Simulation summary

a-InGaZnO4, H atom (neighbours Zn at 1.65 Å (which has 3 O), Zn at 1.82 Å (3 O); nearest O at 2.68 and 2.74 Å) at an O vacancy holding one H (charge 0; as H on metal; the missing O was bonded to 1 In and 3 Zn; nearest metals Zn at 1.7 Å, Zn at 1.9 Å, Zn at 2.6 Å, In at 2.7 Å and Ga at 3.2 Å) by r2SCAN (remark: a learned potential made the glass; this form is never the stable one in HSE06) => s contribution to the local spin moment in the PAW sphere 0.001 electrons